Simulation summary

- SiMe3(NEt2) adsorbed on amorphous SiO2 with 4.1 OH per nm², associative (non-dissociative) adsorption at 0.69 nm⁻²: r2SCAN+rVV10 (remark: one small patch, and a learned potential made the glass; the surface is metastable, as it has a lower form; at best metastable, as a reacted form is lower in r2SCAN+rVV10) energy cost of deforming the surface to its adsorbed geometry 0.29 eV, E(adsorbate in adsorbed geometry) − E(relaxed free adsorbate) 0.13 eV, adsorbate-surface interaction energy relative to the deformed fragments -1.48 eV, non-local dispersion part of the adsorption energy -0.45 eV